HSE03 run on Ti2Hf3Sc (Amm2, #38) finished: longitudinal sound speed in the polycrystalline material = 4.559 km/s, transverse sound velocity v_t of the polycrystalline aggregate = 2.655 km/s, Debye temperature from elastic constants = 317.4 K
PET-MAD-S 1.6 (machine-learned potential) run on Ga2SbN2As (P3m1, #156) finished: volume per atom = 17.3 Å3/atom
vdW-DF3-opt1 run on MgSr2I6 (C2/m, #12) finished: volume per atom = 40.7 Å3/atom
SCAN+rVV10 run on PtCs2P2 (Cmcm, #63) finished: calculated direct band gap = 1.063 eV
vdW-DF2 run on GaInPSb (Pmm2, #25) finished: lowest optical-branch frequency at the BZ center (negative for an imaginary mode) = 24.51 cm^-1
LDA run on GaIn3Au4Hf4 (P-43m, #215) finished: direction-averaged hole mass m_h (harmonic mean) = 0.550 m₀
GGA-PBEsol run on Zn2Cd2Be3S7 (R3m, #160) finished: volume per atom = 18.4 Å3/atom
PET-OMat-S (machine-learned potential) run on Zr2S (P63/mmc, #194) finished: lowest optical-branch frequency at the BZ center (negative for an imaginary mode) = 89.70 cm^-1
PET-MAD-S 1.6 (machine-learned potential) run on Al6CuAg (P4/mmm, #123) finished: lowest optical-branch frequency at the BZ center (negative for an imaginary mode) = 95.08 cm^-1
r2SCAN+D3(BJ)-ATM+SOC run on ThNa2Sb2 (P-3m1, #164) finished: ΔE_f = -0.82 eV/atom
r²SCAN run on AlCu2Ba (R-3m, #166) (remark: without LO-TO splitting) finished: highest Γ-point phonon frequency = 314 cm^-1
HSE run on Zr2ScN3 (P-3m1, #164) finished: bulk modulus K = 253 GPa